At the DD-PBE0 on HSE06 geometries level, a P substitutional on Al in alpha-Al₂O₃ [R3̄c] (charge +1, spin 1/2, about C3 symmetry, nucleus: P with 3 O at 1.64 Å, part of the defect and with the most spin) (remark: this charge is never the stable one; the isotropic part lacks core polarization) shows a ³¹P isotropic hyperfine interaction a_iso of 6075 MHz and a ³¹P anisotropic hyperfine coupling constant b (A∥ = a + 2b) of 151 MHz.

At the HSE level, P on N's site in wurtzite AlN [P63mc] (charge +3, spin 1/2, about C1 symmetry, nucleus: P with 1 N at 1.78 Å and 4 Al at 2.22 to 2.51 Å, part of the defect and with the most spin) (remark: a lower, rearranged state exists; the isotropic part lacks core polarization) shows a ³¹P isotropic hyperfine interaction a_iso of 63.6 MHz and a ³¹P anisotropic hyperfine coupling constant b (A∥ = a + 2b) of 214 MHz.

At the r²SCAN on HSE06 geometries level, a P vacancy in cubic GaP (charge -2, spin 1/2, about C2 symmetry, nucleus: P with 4 Ga at 2.35 to 2.56 Å, 2.56 Å from the atom with the most spin, mean of 2 alike) (remark: this charge is never the stable one; the isotropic part lacks core polarization) shows a ³¹P isotropic hyperfine interaction a_iso of 247 MHz and a ³¹P anisotropic hyperfine coupling constant b (A∥ = a + 2b) of 11.7 MHz.

According to HSE, an O substitutional on P in ZB InP (charge 0, spin 1/2, about Td symmetry, nucleus: P with 4 In at 2.56 Å, 10.22 Å from the atom with the most spin, mean of 4 alike) (remark: the isotropic part lacks core polarization) has a ³¹P isotropic hyperfine interaction a_iso of 3.65 MHz and a ³¹P anisotropic hyperfine coupling constant b (A∥ = a + 2b) of 0.07 MHz.